Formula  Symmetry  Case  Theory  Remark  Result
Mg₃GaN₃  #194  -  PET-OMat-S (machine-learned potential)  -  lowest optical phonon at the zone centre (negative if imaginary) 58.78 cm⁻¹
Sr₂ZrTaO₆  #225  -  DFT-PBEsol  -  lowest optical phonon at the zone centre (negative if imaginary) -134.9 cm⁻¹
SrLiBi  #187  -  PET-MAD-S 1.6 (machine-learned potential)  -  lowest optical phonon at the zone centre (negative if imaginary) 78.34 cm⁻¹
CGeSi₃  #44  -  PET-OMat-S (machine-learned potential)  -  lowest optical phonon at the zone centre (negative if imaginary) 88.77 cm⁻¹
CS₂  #136  +1.5% biaxial strain in the (001) plane  rVV10  -  lowest optical phonon at the zone centre (negative if imaginary) 57.31 cm⁻¹
Na₄UO₅  #87  -  DFT-r2SCAN  -  lowest optical phonon at the zone centre (negative if imaginary) 118.5 cm⁻¹; mean electronic relative permittivity 3.317; long-wavelength refractive index (mean over directions) 1.821; birefringence (extraordinary less ordinary index) 0.089
KO  #194  -  DFT-PBEsol  -  lowest optical phonon at the zone centre (negative if imaginary) 80.42 cm⁻¹; mean electronic relative permittivity 2.668; long-wavelength refractive index (mean over directions) 1.633; birefringence (extraordinary less ordinary index) 0.057
Ti₂Al₃Ru₃  #166  -  DFT-PBEsol  -  lowest optical phonon at the zone centre (negative if imaginary) 108.6 cm⁻¹
CuTi₄Al₅  #123  -  DFT-HSE06  -  lowest optical phonon at the zone centre (negative if imaginary) 86.64 cm⁻¹
CuBi₂O₆  #5  -  MACE-MPA-0 (machine-learned potential)  -  lowest optical phonon at the zone centre (negative if imaginary) 76.02 cm⁻¹
VNi3Si2  P-6m2  -  PET-OMat-S (machine-learned potential)  -  lowest optical phonon at the zone centre (negative if imaginary) -143.7 cm⁻¹
MnCo₂Pd  #156  -  PET-OMat-S (machine-learned potential)  -  lowest optical phonon at the zone centre (negative if imaginary) 73.77 cm⁻¹
Rh₂₁CoPt₂  #71  -  SevenNet-l3i5 (machine-learned potential)  -  lowest optical phonon at the zone centre (negative if imaginary) 72.59 cm⁻¹
RuPdNi₂B₂  #42  -  SevenNet-0 (machine-learned potential)  -  lowest optical phonon at the zone centre (negative if imaginary) -100.0 cm⁻¹
Hg₄ZnSeTe₄  #8  -  PET-MAD-S 1.6 (machine-learned potential)  -  lowest optical phonon at the zone centre (negative if imaginary) 17.52 cm⁻¹
CrFeSi2  Fm-3m  -  PET-OMat-S (machine-learned potential)  -  lowest optical phonon at the zone centre (negative if imaginary) 188.4 cm⁻¹
MnZr₃O  #63  -  PET-MAD-S 1.6 (machine-learned potential)  -  lowest optical phonon at the zone centre (negative if imaginary) 72.35 cm⁻¹
Hf₄GaS₈  #216  -  DFT-PBEsol  -  lowest optical phonon at the zone centre (negative if imaginary) 71.03 cm⁻¹
Ni₄In₃Sn₃Sb₂  #160  -  MACE-MPA-0 (machine-learned potential)  -  lowest optical phonon at the zone centre (negative if imaginary) 42.39 cm⁻¹
SrCa3Ge6  Pm  -  PET-OMat-S (machine-learned potential)  -  lowest optical phonon at the zone centre (negative if imaginary) 26.24 cm⁻¹
SbPOCl₈  #62  -  HSE06+D3(BJ)  -  lowest optical phonon at the zone centre (negative if imaginary) 11.61 cm⁻¹
NpAl3  Pm-3m  -  DFT-HSE06  not the ground state; doubtful  lowest optical phonon at the zone centre (negative if imaginary) 177.9 cm⁻¹
Al₂W₅  #166  -  DFT-PBEsol  -  lowest optical phonon at the zone centre (negative if imaginary) 102.7 cm⁻¹
UNi5  F-43m  +1% biaxial strain in the (001) plane  DFT-PBEsol  -  lowest optical phonon at the zone centre (negative if imaginary) 87.77 cm⁻¹
NaNbO₂  #187  -  MACE-MPA-0 (machine-learned potential)  -  lowest optical phonon at the zone centre (negative if imaginary) 126.4 cm⁻¹
Pb₂ZnTe₃  #71  -  SevenNet-0 (machine-learned potential)  -  lowest optical phonon at the zone centre (negative if imaginary) -83.20 cm⁻¹
InBr  #63  -4.5% biaxial strain in the (010) plane, other dimensions held  DFT-PBEsol  -  lowest optical phonon at the zone centre (negative if imaginary) 27.05 cm⁻¹
In₃GaN₂As₂  #25  -  PET-MAD-S 1.6 (machine-learned potential)  -  lowest optical phonon at the zone centre (negative if imaginary) 62.98 cm⁻¹
Na₂MoF₆  #162  -  PET-OMat-S (machine-learned potential)  -  lowest optical phonon at the zone centre (negative if imaginary) 69.15 cm⁻¹
NbRu₅Al₄  #123  -  PET-OMat-S (machine-learned potential)  -  lowest optical phonon at the zone centre (negative if imaginary) 72.09 cm⁻¹
KInI3  R-3  -  SevenNet-l3i5 (machine-learned potential)  -  lowest optical phonon at the zone centre (negative if imaginary) 27.63 cm⁻¹
La2Ga2ZnCd  P-3m1  -  DFT-PBEsol  -  lowest optical phonon at the zone centre (negative if imaginary) -120.7 cm⁻¹